Calculated properties

Calculations on an O atom (bonded to 4 Hf at 2.18 to 2.25 Å; 4.1 Å into the amorphous HfO2 from the electrode's outer plane) in a stack of W/a-HfO2/W junction with (110)-oriented electrodes with r²SCAN (remark: one small model of the interface; the stack has a lower, rebuilt form) yield a ground-state QTAIM charge of O of -1.36 e and a number of extra electrons on the core-ionised atom in bands within approximately 1 eV of the Fermi level of 0.00. With r²SCAN+rVV10, we obtain for a C atom (in C5H7O2; bonded to 3 H and C; one of 2 alike) of reacted acetylacetone (enol) (split into C5H7O2 (on Hf) and H (on O)) on bare monoclinic HfO2(-111) (coverage 0.76 per nm²) (remark: other products may be lower) a d_min(C–H) of 1.09 angstrom, a largest bonded C–H distance of 1.10 angstrom, a carbon–carbon bond length of 1.50 angstrom and a vertical distance above the highest heavy atom of the adsorbate-free surface of 2.3 angstrom. Calculations on e + CH2FCl → H + CHFCl+ + 2e (dissociative ionization, gas phase) with B2GP-PLYP-D3(BJ)//ωB97X-D3(BJ) (remark: this method's mean absolute error is over its lab check's limit) yield a thermodynamic energy threshold E_thr at 0 K of 12.52 eV. Calculations on the gas-phase dissociative ionization e⁻ + GeFCl3 → GeCl3 + F⁺ + 2 e⁻ with ωB97M-V//ωB97X-D3(BJ) (remark: not checked against measurements) yield a thermodynamic energy threshold E_thr at 0 K of 22.49 eV. With HSE06 + transition-state theory with r²SCAN prefactors, we obtain for O-site vacancy in 1:2 In:Ga amorphous oxide (cation atomic ratio) (model 7 (180 atoms/cell)) (remark: a learned potential made the glass; not checked against measurements) an activation energy of the defect diffusion coefficient, charge +2, 100–400 °C of 1.96 eV and a log₁₀(D₀ / cm² s⁻¹) for charge state +2, 100–400 °C of -1.1. Calculations on KAu3Sn3 in Pmmn (r2SCAN structure, axes a < b < c) with r²SCAN yield an average Fermi velocity of 7.55 ×10⁵ m/s. With RPBE, we obtain for nitrogen interstitial solute in the (114)[1-10] symmetric tilt grain boundary of WSi2 with the C11b structure (area per solute atom of 0.82 nm²) (remark: not checked against measurements) an effect of solute on work of separation, per solute atom, Rice-Wang (positive = cohesion-enhancing, negative = embrittling), ground-state solute site on either fracture surface of -1.67 eV. With r²SCAN, we obtain for interstitial H in amorphous InGaZnO4 of low density (4.75 g/cm³) (remark: a learned potential made the glass; not checked against measurements; in r2SCAN it would probably ionise first at some sites) a SD over sites of the lowest one-hop barrier, H moving among the metal atoms, q = -1 of 0.30 eV. Calculations on one He atom in fluorosilicate glass (SiOF) with 7% F (modelled as Si36F8O68) (at one cell's lowest site, centred 3.12 Å from the nearest atom of the undisturbed glass, closest contact He to O 3.14 Å) with PBE0-D3(BJ) on r²SCAN+rVV10 geometries (remark: not checked against measurements; the glass is a bond-switching model) yield an incorporation energy relative to the isolated gas species (negative if bound) of -0.05 eV. Calculations on initially bare InP(110), after adsorbing 10.9 H per nm² (1.47 nm² cell) with r²SCAN+rVV10 (remark: a rebuilt layer, which a real surface needn't reach) yield a number of broken back bonds per cell of 2. Calculations on a regular Si-O bond near the interface of nitrided SiO2 on 4H-SiC(11-20) (0.7 Å into the amorphous SiO2 from interface 1, total charge 0, reaction: Si-O + HF → Si-F + H-O) with RPBE + transition-state theory with a kT/h prefactor (remark: one path at one site in one model; an end point may not be fully relaxed; not checked against measurements) yield a log10 k_f (k_f in s⁻¹, ZPE-corrected) at 125 °C of 0.5 and a log10 k_f (k_f in s⁻¹, ZPE-corrected) at 400 °C of 5.8. Calculations on Au on Mg's site in MgO in Fm-3m (charge +1, 2 unpaired electrons) with GGA-PBEsol yield a gold–oxygen distance for the 6 closest oxygen neighbors of 2.17 angstrom and a longitudinal force constant Φ_L(Au–O) for the 6 O atoms nearest to Au of 7.1 eV/Å². With RPBE//rev-vdW-DF2, we obtain for the reaction AlI2* → AlI* + I* on Mo(321) (remark: this method puts whole depositions too far uphill; a bond is so stretched that an adsorbate may be little more than its pieces) an energy of reaction with all species adsorbed separately of -1.49 eV. Calculations on an O atom (bonded to 2 In and 1 Zn; to 2 In and 2 Zn without the defect; 3.78 Å from the defect) at interstitial H (charge +1; as a hydroxyl; nearest metals Zn at 2.5 Å, Zn at 2.5 Å, Zn at 2.5 Å, In at 2.6 Å and In at 2.7 Å) in In-Ga-Zn oxide (amorphous, 2:1:2 metal atomic ratio) with r²SCAN (remark: such values missed their lab check; a learned potential made the glass; the structure isn't a minimum in HSE06) yield a ¹⁷O C_Q of 2.17 MHz and an asymmetry parameter of the nuclear quadrupole interaction of 0.26. With rev-vdW-DF2, we obtain for the reaction cyclo[C(C(CH3)2)CHCHC(CH3)CHCH]* → cyclo[C(C(CH2)(CH3))CHCHC(CH3)CHCH]* + H* on Ru(0001) a d(C–H) at the transition state for the bond being cleaved of 1.52 angstrom, a magnitude of the TS imaginary frequency with the slab atoms held fixed of 941 cm^-1, a net charge on the adsorbate at the saddle point (Bader partitioning) of -0.56 e and a change in forward activation energy on including zero-point energy of -0.15 eV. With RPBE//rev-vdW-DF2, we obtain for the surface reaction SiI3CH3_ads → CH3_ads + SiI3_ads on tetragonal MoSi2(112), Si termination (remark: the surface itself rearranges; only an estimate, as no saddle converged; further bonds break past the saddle) a transition-state energy relative to the gas-phase reactant of 1.06 eV.